First-principles data

| crystal | symmetry | system | theory | remark | result |
|---|---|---|---|---|---|
| MgSnGe2O6 | C2/c | (001) surface, 8.0 Å film | DFT-LDA | doubtful: it includes the strain energy of another functional's geometry | surface energy 1.0 J/m2 |
| Hf2O | No. 58 | nitrogen dopant on an oxygen site, 1 out of 8 | r2SCAN meta-GGA | - | density of states within about 0.4 eV of the Fermi level 0.351 states/eV per atom |